First-principles data

Ba2PdTiO6 [Fm-3m], holes / r2SCAN + spin-orbit coupling (remark: The undoped crystal's own electrons and holes change the coefficient by 10 μV/K or more up to 10¹⁹ per cm³ at 600 K and up to 10²⁰ at 900 K, and the second set's often at heavier doping and lower temperature too. Those values, of which some even have their sign reversed, hang on the gap, and on giving electrons and holes the same relaxation time. r2SCAN usually makes a gap too narrow. HSE06 gives these bands a gap of 2.05 eV) / peak τ-scaled power factor σS²/τ at 300 K: 22 ×10¹⁰ W/(m K² s) / peak τ-scaled power factor σS²/τ at 600 K: 47 ×10¹⁰ W/(m K² s) / peak τ-scaled power factor σS²/τ at 900 K: 58 ×10¹⁰ W/(m K² s)